Calculations on La5Sb3 (P63/mcm) with RPBE yield a near-Fermi-level density of states (DOS, window half-width ≈ 0.4 eV) of 1.073 states/eV per atom.
Calculations on ordered Sc0.25In0.75N (P3m1) (under biaxial strain of -1.6% in the (0001) plane) with DFT (PBEsol) yield a cell volume per atom of 14.8 A^3/atom.
With DFT (PBEsol), we obtain for sodium hexafluoroarsenate (Fm-3m) (at the lattice parameters of NaSbF6) (remark: without LO-TO splitting) a maximum zone-center phonon frequency (no LO-TO splitting) of 658 cm⁻¹.
With DFT (PBEsol), we obtain for Ge8 Pd5 Pt3 (Pm) a near-Fermi-level density of states (DOS, window half-width ≈ 0.4 eV) of 0.308 states/eV per atom.
Calculations on Se1 Sn1 Te1 (P-6m2) (at the lattice parameters of MoSeTe) with rev-vdW-DF2 yield a mean distance to the closest neighbouring atom of 2.936 Å and an average nearest-neighbor distance at the 6-coordinate Sn site of 2.953 Å.
With rigid-ion Morse (force field), we obtain for Ba2ZrTiO6 (P4/mmm) (-2.4% biaxial strain in the (100) plane, other dimensions held) a strain energy of 22.03 meV per atom and an average in-plane stress (σxx + σyy)/2 (tensile > 0) of -11.37 GPa.
Calculations on ordered Sn0.5Si2.5N4 (R-3m) with DFT-LDA (remark: doubtful: it includes the strain energy of another functional's geometry) yield an E_f of -0.99 eV per atom.
With PET-OMat-S (machine-learned potential), we obtain for N2 Nb1 Ti1 (I41/amd) a cell volume per atom of 10.4 A^3/atom.
Calculations on As1 I1 Pb1 Sr1 (Pmm2) with PBE+D3(BJ) yield a cell volume per atom of 45.3 A^3/atom.
With PBE+SOC, we obtain for ordered Cd0.6Zn0.4S (R3m) a computed bandgap energy of 1.34 eV.
With r2SCAN meta-GGA, we obtain for Sc2AlN3 (Immm) a unit-cell parameter a of 3.071 Å, a lattice parameter b of 4.446 Å, a c of 9.208 Å, a density of 4.198 g/cm³ and a mean distance to the closest neighbouring atom of 2.131 Å.
With DFT (PBE), we obtain for MgZnO2 (P3m1) (+3% biaxial strain in the (0001) plane) a cell volume per atom of 12.9 A^3/atom.